DFT results

CaCu9Ag2 in R-3m by DFT-r2SCAN → spectral reflectance R(λ) at 450 nm 57 %, spectral reflectance R(λ) at 550 nm 64 %, spectral reflectance R(λ) at 633 nm 69 %, spectral reflectance R(λ) at 650 nm 71 %
cubic Rh₃YC in Pm3̄m by DFT-r2SCAN → spectral reflectance R(λ) at 450 nm 52 %, spectral reflectance R(λ) at 550 nm 57 %, spectral reflectance R(λ) at 633 nm 51 %, spectral reflectance R(λ) at 650 nm 50 %
tetragonal FeMn₃ in P4/mmm by DFT-r2SCAN → spectral reflectance R(λ) at 450 nm 53 %, spectral reflectance R(λ) at 550 nm 64 %, spectral reflectance R(λ) at 633 nm 64 %, spectral reflectance R(λ) at 650 nm 64 %
TiNi12Si3 in P4/mmm by DFT-r2SCAN → spectral reflectance R(λ) at 450 nm 59 %, spectral reflectance R(λ) at 550 nm 64 %, spectral reflectance R(λ) at 633 nm 68 %, spectral reflectance R(λ) at 650 nm 68 %
ScAu2Zn2Ga in P-3m1 by DFT-r2SCAN → spectral reflectance R(λ) at 450 nm 58 %, spectral reflectance R(λ) at 550 nm 68 %, spectral reflectance R(λ) at 633 nm 68 %, spectral reflectance R(λ) at 650 nm 68 %
CaCu2Ga in P63/mmc by DFT-r2SCAN → spectral reflectance R(λ) at 450 nm 51 %, spectral reflectance R(λ) at 550 nm 50 %, spectral reflectance R(λ) at 633 nm 70 %, spectral reflectance R(λ) at 650 nm 74 %
hexagonal Ta₄GeC₂S in P6̄m2 by DFT-r2SCAN → spectral reflectance R(λ) at 450 nm 48 %, spectral reflectance R(λ) at 550 nm 56 %, spectral reflectance R(λ) at 633 nm 64 %, spectral reflectance R(λ) at 650 nm 65 %
orthorhombic Al₂Pt₅Ge in Pbam by DFT-r2SCAN → spectral reflectance R(λ) at 450 nm 50 %, spectral reflectance R(λ) at 550 nm 55 %, spectral reflectance R(λ) at 633 nm 56 %, spectral reflectance R(λ) at 650 nm 57 %
Zr4BiSb in I4mm by DFT-r2SCAN → spectral reflectance R(λ) at 450 nm 39 %, spectral reflectance R(λ) at 550 nm 46 %, spectral reflectance R(λ) at 633 nm 52 %, spectral reflectance R(λ) at 650 nm 53 %
hexagonal Al₆TiSc in P6̄m2 by DFT-r2SCAN → spectral reflectance R(λ) at 450 nm 57 %, spectral reflectance R(λ) at 550 nm 57 %, spectral reflectance R(λ) at 633 nm 57 %, spectral reflectance R(λ) at 650 nm 56 %
orthorhombic PtPd₂B in Pmmn by DFT-r2SCAN → spectral reflectance R(λ) at 450 nm 52 %, spectral reflectance R(λ) at 550 nm 59 %, spectral reflectance R(λ) at 633 nm 63 %, spectral reflectance R(λ) at 650 nm 64 %
trigonal Sn₂AuPd in P3̄m1 by DFT-r2SCAN → spectral reflectance R(λ) at 450 nm 67 %, spectral reflectance R(λ) at 550 nm 74 %, spectral reflectance R(λ) at 633 nm 73 %, spectral reflectance R(λ) at 650 nm 73 %
rhombohedral Al₃MnLa₂ in R3̄m by DFT-r2SCAN → spectral reflectance R(λ) at 450 nm 60 %, spectral reflectance R(λ) at 550 nm 60 %, spectral reflectance R(λ) at 633 nm 62 %, spectral reflectance R(λ) at 650 nm 62 %
monoclinic Sn₂AlCa₂ in C2/m by DFT-r2SCAN → spectral reflectance R(λ) at 450 nm 55 %, spectral reflectance R(λ) at 550 nm 50 %, spectral reflectance R(λ) at 633 nm 49 %, spectral reflectance R(λ) at 650 nm 50 %
monoclinic Al₂Sr₂Si₃ in C2/m by DFT-r2SCAN → spectral reflectance R(λ) at 450 nm 44 %, spectral reflectance R(λ) at 550 nm 43 %, spectral reflectance R(λ) at 633 nm 41 %, spectral reflectance R(λ) at 650 nm 41 %
monoclinic Al₃Pd₂Mg₂ in C2/m by DFT-r2SCAN → spectral reflectance R(λ) at 450 nm 59 %, spectral reflectance R(λ) at 550 nm 61 %, spectral reflectance R(λ) at 633 nm 61 %, spectral reflectance R(λ) at 650 nm 60 %
B2 InLa by DFT-r2SCAN → spectral reflectance R(λ) at 450 nm 57 %, spectral reflectance R(λ) at 550 nm 62 %, spectral reflectance R(λ) at 633 nm 56 %, spectral reflectance R(λ) at 650 nm 57 %
rhombohedral Au₂Ag₃Mg in R32 by DFT-r2SCAN → spectral reflectance R(λ) at 450 nm 75 %, spectral reflectance R(λ) at 550 nm 84 %, spectral reflectance R(λ) at 633 nm 86 %, spectral reflectance R(λ) at 650 nm 86 %
cubic SnZnLaCa in F4̄3m by DFT-r2SCAN → spectral reflectance R(λ) at 450 nm 65 %, spectral reflectance R(λ) at 550 nm 54 %, spectral reflectance R(λ) at 633 nm 43 %, spectral reflectance R(λ) at 650 nm 42 %
tetragonal Co₄CaGe₆ in I4̄2m by DFT-r2SCAN → spectral reflectance R(λ) at 450 nm 49 %, spectral reflectance R(λ) at 550 nm 53 %, spectral reflectance R(λ) at 633 nm 51 %, spectral reflectance R(λ) at 650 nm 50 %
rhombohedral InPd₆Ba₂P in R3̄m by DFT-r2SCAN → spectral reflectance R(λ) at 450 nm 51 %, spectral reflectance R(λ) at 550 nm 50 %, spectral reflectance R(λ) at 633 nm 47 %, spectral reflectance R(λ) at 650 nm 48 %
rhombohedral Mg₉CaBa₂ in R3̄m by DFT-r2SCAN → spectral reflectance R(λ) at 450 nm 66 %, spectral reflectance R(λ) at 550 nm 66 %, spectral reflectance R(λ) at 633 nm 67 %, spectral reflectance R(λ) at 650 nm 67 %
orthorhombic Ga₂Pd₃La₂ in Cmcm by DFT-r2SCAN → spectral reflectance R(λ) at 450 nm 47 %, spectral reflectance R(λ) at 550 nm 48 %, spectral reflectance R(λ) at 633 nm 52 %, spectral reflectance R(λ) at 650 nm 54 %
tetragonal AlLaCa₂ in P4mm by DFT-r2SCAN → spectral reflectance R(λ) at 450 nm 60 %, spectral reflectance R(λ) at 550 nm 54 %, spectral reflectance R(λ) at 633 nm 65 %, spectral reflectance R(λ) at 650 nm 66 %